Calculated properties

* Ag1 Ir1 Sc1 Zr1 (space group F-43m): vdW-DF-cx electronic density of states near the Fermi level (within about 0.2 eV) 0.816 states/eV per atom, average band velocity magnitude at E_F 3.373 10⁵ m/s
* Al1 Co1 Cu1 (100) (space group P21/m), film thickness 15.4 Å: DFT-PBEsol electronic density of states near the Fermi level (within about 0.2 eV) 0.854 states/eV per atom, spin polarization near E_F -51.43 %, max. atomic spin moment m_s 1.367 Bohr magnetons